Simulation summary

LDA run on AlYZn2 in Fm-3m (remark: without LO-TO splitting) finished: top optical phonon = 213 cm-1
SevenNet-l3i5 (machine-learned potential) run on Al2B3P4As in #160 (remark: without LO-TO splitting) finished: top optical phonon = 796 cm-1
PBEsol run on AlAg6Li in #123 (remark: without LO-TO splitting) finished: top optical phonon = 316 cm-1
MACE-MPA-0 (machine-learned potential) run on Sc3Se2S2 in C2/m (remark: without LO-TO splitting) finished: top optical phonon = 294 cm-1